Simulation summary

According to DFT-HSE06, Sb on Sn's site next to Zn on Sn's site in rutile SnO2 [P42/mnm] (charge +1, spin 1, about C1 symmetry, nucleus: Sn with 6 O at 2.03 to 2.08 Å, 4.68 Å from the atom with the most spin) (remark: the isotropic part lacks core polarization) has a principal ¹¹⁹Sn hyperfine coupling constant of smallest magnitude of 12.3 MHz, an A(¹¹⁹Sn) principal value (middle in magnitude) of 12.6 MHz and an A(¹¹⁹Sn) principal value (largest in magnitude) of 13.1 MHz.